First-principles data

## GaScO3 in R3c, +1.6% uniaxial strain along [11-20], other dimensions held
PET-OMAD-S (machine-learned potential) results
E_strain: 2.628 meV per atom
uniaxial tensile stress (negative in compression): 4.907 GPa

## Pb2TiSnO6 in I4mm, uniaxially strained by +2% along [100]
PBEsol results
E_strain: 3.097 meV per atom
uniaxial tensile stress (negative in compression): 4.048 GPa

## MoGe2 in Pnma, +2% uniaxial strain along [001]
SevenNet-0 (machine-learned potential) results
E_strain: 2.916 meV per atom
uniaxial tensile stress (negative in compression): 2.813 GPa

## MnFePtNi in Pmm2, under biaxial strain of +3% in the (010) plane
PET-OMat-S (machine-learned potential) results
E_strain: 9.905 meV per atom
⟨σ∥⟩ (tension positive): 4.020 GPa

## tin difluoride (SnF2) in P4_12_12, uniaxially strained by +0.8% along [100]
WC results
remark: doubtful: it includes the strain energy of another functional's geometry
E_strain: 0.724 meV per atom

## ordered InP0.5As0.5 in Pmn2_1, uniaxially strained by -0.5% along [100]
PBE results
E_strain: 0.228 meV per atom
uniaxial tensile stress (negative in compression): -0.386 GPa

## SnSi2O6 in C222, -1.2% uniaxial strain along [010]
rigid-ion Morse (force field) results
E_strain: 0.497 meV per atom
uniaxial tensile stress (negative in compression): -0.780 GPa

## TiAl3C3 in P6_3/mmc, under biaxial strain of -1% in the (0001) plane
PBE results
E_strain: 3.218 meV per atom
⟨σ∥⟩ (tension positive): -4.713 GPa

## In2GaAlP4 in P-4m2, +1% biaxial strain in (001), no Poisson relaxation
PET-OMat-S (machine-learned potential) results
E_strain: 2.218 meV per atom
⟨σ∥⟩ (tension positive): 1.475 GPa

## Cr3B4 in Immm, under biaxial strain of +4.5% in the (100) plane
PET-MAD-S 1.6 (machine-learned potential) results
E_strain: 59.83 meV per atom
⟨σ∥⟩ (tension positive): 26.29 GPa

## AgCu5Sn2 in Pm, under biaxial strain of -1% in the (010) plane
PBEsol results
E_strain: 1.235 meV per atom
⟨σ∥⟩ (tension positive): -1.369 GPa

## rutile hafnium(IV) oxide in P4_2/mnm, uniaxially strained by +2% along [110]
SevenNet-0+D3(BJ) (machine-learned potential) results
E_strain: 5.418 meV per atom
uniaxial tensile stress (negative in compression): 6.821 GPa

## LiAuO in Fddd, -2.25% axial strain along [100] at fixed cross-section
optB88-vdW results
remark: doubtful: it relaxed to a cell whose proportions differ from the given one's by over 8%
E_strain: 3.719 meV per atom
uniaxial tensile stress (negative in compression): -4.122 GPa

## Ti3Se2O4 in C2, +3% biaxial strain in (001), no Poisson relaxation
PBE results
E_strain: 10.46 meV per atom
⟨σ∥⟩ (tension positive): 2.319 GPa

## CoB in Pnma, -1.2% uniaxial strain along [100]
SevenNet-l3i5 (machine-learned potential) results
E_strain: 0.807 meV per atom
uniaxial tensile stress (negative in compression): -2.778 GPa

## Cd2Zn3S5 in R3m, -2% biaxial strain in the (11-20) plane
PET-OMat-S+D3(BJ) (machine-learned potential) results
E_strain: 5.953 meV per atom
⟨σ∥⟩ (tension positive): -2.132 GPa

## MgZnGe2O6 in R3, under biaxial strain of -1% in the (0001) plane
MACE-MPA-0 (machine-learned potential) results
E_strain: 2.683 meV per atom
⟨σ∥⟩ (tension positive): -4.267 GPa

## B2S2Te in I4_1md, -3.6% axial strain along [110] at fixed cross-section
PET-MAD-S 1.6 (machine-learned potential) results
E_strain: 10.89 meV per atom
uniaxial tensile stress (negative in compression): -6.006 GPa

## MnFeSSe, 2D sheet, +1.2% in-plane uniaxial strain perpendicular to the shortest lattice vector
SevenNet-0 (machine-learned potential) results
E_strain: 0.422 meV per atom
2D uniaxial stress σ (positive in tension): 0.357 N/m

## ordered In0.25Ga0.75N in Cm, under biaxial strain of -1.5% in the (100) plane
GFN1-xTB (tight binding) results
E_strain: 3.699 meV per atom
⟨σ∥⟩ (tension positive): -2.902 GPa

## Cd2SeTe in P3m1, -3% uniaxial strain along [1-100], other dimensions held
AM05 results
E_strain: 5.840 meV per atom
uniaxial tensile stress (negative in compression): -1.971 GPa

## alpha-gallium sesquioxide, +2% axial strain along [0001] at fixed cross-section
PET-OMAD-S (machine-learned potential) results
E_strain: 3.936 meV per atom
uniaxial tensile stress (negative in compression): 6.380 GPa

## Y2BiSbO7 in Imma, +1.8% shear strain between [001] and [010]
PBE results
E_strain: 1.283 meV per atom
σ_shear: 1.585 GPa

## ordered In0.5Al0.5N in R-3m, under biaxial strain of +0.5% in the (0001) plane
CHGNet 0.3.0+D3(BJ) (machine-learned potential) results
E_strain: 0.468 meV per atom
⟨σ∥⟩ (tension positive): 1.625 GPa